We ran the RPA on formation and cohesion (on r²SCAN's orbitals) on B2 MgSc (Pm-3m, No. 221) and found that its formation energy by the RPA is -0.05 eV per atom and its cohesive energy by the RPA is 2.70 eV per atom.